Simulation summary

[r2SCAN meta-GGA] Li4Ba6Sr6Ag2Sc6Hf3O24Te6 (Immm): average volume per atom = 17.3 A^3/atom
[r2SCAN+rVV10] CdBeTe2 (P-4m2): average volume per atom = 28.1 A^3/atom
[r2SCAN meta-GGA] promethium aluminum nitride Pm₈Al₃N₆ (P2/m, monoclinic): average volume per atom = 18.7 A^3/atom
[r2SCAN meta-GGA] barium nickel nitride BaNi₃₀N₆ (Cmmm, orthorhombic): average volume per atom = 12.4 A^3/atom